We ran DFT-PBEsol on Al2In2SnO8 (C2/m, no. 12) and found that its volume is 12.7 Å³/atom.

We ran M08-HX on Ga4PAs2Sb (R3m, no. 160) and found that its theoretical smallest direct gap is 2.941 eV.

We ran RS-DDH+SOC on InGaI6 (C2) (on the lattice of InGaAt6) and found that its theoretical band gap is 2.45 eV.

We ran DFT-HSE06 on GaBr2I (P6_3/mmc, no. 194) and found that its theoretical smallest direct gap is 2.059 eV.